cubic gallium arsenide, substitutional F on the As site, charge 0, C2v symmetry, atom: the defect's F, with 2 Ga as neighbours
functional: r2SCAN meta-GGA
angle between two F–Ga bonds at the central fluorine atom: 153 deg